First-principles data

Fe₂Ni₉Si (space group P4/mmm) by GGA-PBEsol → net magnetization 0.81 μB/atom
Co₃Ni₄ (space group I4/mmm) by r2SCAN-L → net magnetization 1.08 μB/atom